crystal & symmetry & theory & volume per atom [Å³/atom] \\
\hline
CuTa & Cmcm & AM05 & 14.5 \\